With RPBE ΔSCF on r2SCAN+rVV10 geometries, we obtain for a surface Mo atom (bonded to O and 10 Mo, and to S of the adsorbate; 1.1 Å below the adsorbate-free surface's top heavy atom) beside reacted BuSH (split into C4H9S (on Mo) and H (on Mo)) on O-covered Mo(110) (0.50 ML, threefold sites, 2×1) (surface coverage 0.89 nm⁻²) (remark: its lab check passed, but had no case like this; other products may be lower) a core-level Mo 3d5/2 binding energy (from the Fermi level, calibrated to one measured line) of 228.07 eV and a core-level Mo 3d5/2 binding-energy shift (relative to the substrate's own line) of 0.18 eV.
With PBEsol ΔSCF on r2SCAN+rVV10 geometries, we obtain for a Mo atom (bonded to 6 C, and to 2 Al of the surface) of intact adsorbed Mo(CO)6 on clean RuAl(110) (surface coverage 1.00 nm⁻²) (remark: its lab check passed, but had no case like this; its calibration, in a metal, may not carry over; at best metastable, as a reacted form is lower; less sure for a transition metal in a compound) a core-level Mo 3d5/2 binding energy (from the Fermi level, calibrated to one measured line) of 227.72 eV.
With r2SCAN ΔSCF on r2SCAN+rVV10 geometries, we obtain for a Mo atom (in a molecule with no bond to the surface; bonded to 6 C) of intact adsorbed Mo(CO)6 on OH-terminated amorphous SiO$_{2}$ (4.1 OH nm⁻²) (surface coverage 0.69 nm⁻²) (remark: its lab check passed, but had no case like this; one small patch, and a learned potential made the glass; the surface is metastable, as it has a lower form; its calibration, in a metal, may not carry over; less sure for a transition metal in a compound) a core-level Mo 3d5/2 binding energy (from the vacuum level of the adsorbate-free surface, calibrated to one measured line) of 234.33 eV.
Calculations on a Mo atom (bonded to 10 Mo at 2.56 to 3.20 Å and 1 Al at 2.57 Å; in the electrode's outer plane) in a stack of amorphous Al$_{2}$O$_{3}$ sandwiched between two Mo(110) electrodes with PBEsol ΔSCF on r2SCAN geometries (remark: atoms' shifts narrowly missed their lab check; one small model of the interface; the stack has a lower, rebuilt form) yield a core-level Mo 3d5/2 binding energy (from the Fermi level, calibrated to one measured line) of 227.63 eV, a core-level Mo 3d binding-energy shift (relative to the mean line inside the electrode) of -0.51 eV, an initial-state part of the Mo 3d shift (relative to the mean line inside the electrode) of -0.51 eV and a final-state (screening) part of the Mo 3d shift (relative to the mean line inside the electrode) of 0.00 eV.
Calculations on a Mo atom (in C5MoO5; bonded to 5 C, and to 4 W of the surface) of reacted Mo(CO)6 (split into C5MoO5 (on W) and CO (on W)) on bare W(110) (coverage 0.88 per nm²) with RPBE ΔSCF on r2SCAN+rVV10 geometries (remark: its lab check passed, but had no case like this; its calibration, in a metal, may not carry over; other products may be lower; less sure for a transition metal in a compound) yield a core-level Mo 3d5/2 binding energy (from the Fermi level, calibrated to one measured line) of 227.72 eV.